GGA-PBEsol gives MnZn6Ga6 (space group C2/m) a net magnetic moment μ of 0.17 μ_B/atom.
HSE06 predicts that a (110) slab of PdAuIn<sub>2</sub> (approximately 12 Å thick) has a theoretical E<sub>g</sub> of 0.00 eV.